Simulation summary

formula & symmetry & functional & density of states at the Fermi energy [per eV per atom] \\
\hline
cubic AlIrCrTi & F$\bar{4}$3m, No. 216 & r²SCAN & 0.69 \\